* Cs3MoS4 in Pnma: r2SCAN+rVV10 electrons per atom (filled shells, Cs 5p) 6.0, band centre from the valence band top (filled shells, Cs 5p) -9.30 eV, electrons per atom (filled shells, Mo 4d) 4.9, electrons per atom (filled shells, S 3p) 4.8, band centre from the valence band top (filled shells, S 3p) -3.27 eV
* hafnium carbide Hf$_{6}$C$_{5}$ in C2/m, no. 12: r2SCAN electrons per atom (filled shells, Hf 5d) 2.8, electrons per atom (filled shells, C 2p) 3.4, band centre from the Fermi level (filled shells, C 2p) -3.24 eV